r2SCAN with a full core hole predicts that an O atom (neighbours Ga at 1.82 Å (which has 4 O), Zn at 1.98 Å (4 O), Zn at 2.02 Å (5 O), Zn at 2.11 Å (5 O)) in amorphous InGaZnO4 quenched at 3 K/ps (defect-free, melt-quenched sample 6, broadened by 1 eV, energy scale aligned to the experimental peak of ZnO) (remark: such values missed their lab check; a learned potential made the glass) has an O K-edge onset energy (σ = 0.25 Mb) of 532.33 eV, a centre of gravity of the oxygen K-edge X-ray absorption spectrum over 528–548 eV of 539.04 eV, an O K-edge XANES peak energy (peak 1 of 2) of 534.5 eV and an absorption peak position E_peak at the O K edge (peak 2 of 2) of 538.2 eV.
LAK with a full core hole on r2SCAN geometries gives an O atom (neighbours In at 2.06 Å (which has 6 O), In at 2.10 Å (5 O), In at 2.15 Å (6 O)) in amorphous indium-zinc oxide (2:1 In:Zn) (defect-free, melt-quenched sample 1, broadened by 1 eV, energy scale aligned to the experimental peak of ZnO) (remark: such values missed their lab check; a learned potential made the glass) an O K-edge onset energy (σ = 0.25 Mb) of 530.98 eV, a centre of gravity of the oxygen K-edge X-ray absorption spectrum over 528–548 eV of 538.21 eV, an O K-edge XANES peak energy (peak 1 of 3) of 532.9 eV, an absorption peak position E_peak at the O K edge (peak 2 of 3) of 536.2 eV and an O K-edge absorption peak energy (3rd of 3 peaks) of 539.2 eV.